First-principles data

trigonal Ca2Mg(CO3)3 [P31c], absolute temperature 300 K by r2SCAN meta-GGA -> κL 2.8 W/mK, isotopically pure lattice thermal conductivity 2.8 W/mK, lattice thermal conductivity including grain-boundary scattering (100 nm grains) 2.4 W/mK, thermal diffusivity α (lattice only) 1.2 mm²/s, heat-capacity-weighted mean anharmonic linewidth relative to frequency (%) 2.5